compound & symmetry & functional & unit-cell edge length a [angstrom] & lattice parameter b [angstrom] & c [angstrom] \\
\hline
AlCu$_{5}$Pt$_{6}$ & C2/m & DFT-r2SCAN & 3.948 & 11.81 & 6.969 \\